1. FeGe2, (100) film, about 9 Å thick, with Si for the outermost Ge: DFT-PBEsol mean nearest-neighbor separation 2.346 Å, geometric thickness (center to center of the outermost atoms) 7.214 Å, substituent–host nearest-neighbor distance in the film 2.253 Å
2. AlGaMn4, (100) slab, ~8 Å thick ({110} of the parent tetragonal lattice), outermost Al replaced by In: DFT-PBEsol (remark: doubtful) mean nearest-neighbor separation 2.339 Å, geometric thickness (center to center of the outermost atoms) 7.066 Å, substituent–host nearest-neighbor distance in the film 2.767 Å
3. Zn2Cu2Au2Pd in C2/m, no. 12, (001) face, 18.8 Å thick film: DFT-r2SCAN mean nearest-neighbor separation 2.642 Å, distance between the top and bottom atomic planes of the slab 17.81 Å, minimum distance between any two atoms 2.610 Å
4. AlPt2, (100) slab, thickness of about 11 Å, with substitution of the outermost Pt by Ir: DFT-PBEsol mean nearest-neighbor separation 2.555 Å, geometric thickness (center to center of the outermost atoms) 9.868 Å, substituent–host nearest-neighbor distance in the film 2.580 Å
5. NaCuF3 (sodium copper trifluoride) in Pnma, no. 62, (001) face, 8.1 Å thick film: DFT-HSE06 mean nearest-neighbor separation 1.968 Å, distance between the top and bottom atomic planes of the slab 6.998 Å, minimum distance between any two atoms 1.849 Å
6. PdAuSn6Sb2 in C2, (100) surface, 11.6 Å film: DFT-r2SCAN mean nearest-neighbor separation 2.812 Å, distance between the top and bottom atomic planes of the slab 9.147 Å, minimum distance between any two atoms 2.720 Å
7. AgBr3 in R-3m, (11-20) surface, 4.2 Å film: DFT-r2SCAN mean nearest-neighbor separation 2.592 Å, distance between the top and bottom atomic planes of the slab 2.313 Å, minimum distance between any two atoms 2.583 Å
8. WSb2S in C2/m, (110) surface, 6.3 Å film: DFT-r2SCAN mean nearest-neighbor separation 2.530 Å, distance between the top and bottom atomic planes of the slab 5.629 Å, minimum distance between any two atoms 2.228 Å
9. La3P2 in R-3m, (11-20) surface, 8.3 Å film: DFT-r2SCAN mean nearest-neighbor separation 2.825 Å, distance between the top and bottom atomic planes of the slab 6.082 Å, minimum distance between any two atoms 2.729 Å
10. Pd6La2B in R-3m, no. 166, (0001) face, 15.4 Å thick film: DFT-r2SCAN mean nearest-neighbor separation 2.342 Å, distance between the top and bottom atomic planes of the slab 13.35 Å, minimum distance between any two atoms 2.131 Å
11. PtZrSi in P63mc, no. 186, (10-10) face, 10.9 Å thick film: DFT-r2SCAN mean nearest-neighbor separation 2.548 Å, distance between the top and bottom atomic planes of the slab 9.468 Å, minimum distance between any two atoms 2.368 Å
12. HgBeS2 in Pmn21, no. 31, (010) face, 15.3 Å thick film: DFT-HSE06 mean nearest-neighbor separation 2.193 Å, distance between the top and bottom atomic planes of the slab 13.38 Å, minimum distance between any two atoms 2.064 Å